Simulation summary

1. gas-phase dissociation AlMe3(OH2) → AlMe3 + H2O: ωB97M-V//ωB97X-D3(BJ) (remark: not checked against measurements) bond dissociation energy at 0 K 0.66 eV
2. gas-phase dissociation Te(SiMe3)2 → Te(SiMe3) + SiMe3: B2GP-PLYP-D3(BJ)//ωB97X-D3(BJ) (remark: not checked against measurements) bond dissociation energy at 0 K 2.99 eV